DFT results

| compound | space group | case | method | maximum PF/τ at 300 K [×10¹⁰ W/(m K² s)] | maximum PF/τ at 600 K [×10¹⁰ W/(m K² s)] | maximum PF/τ at 900 K [×10¹⁰ W/(m K² s)] |
|---|---|---|---|---|---|---|
| LiYSe2 | R-3m | p-type conduction | r²SCAN + SOC | 6.8 | 20 | 36 |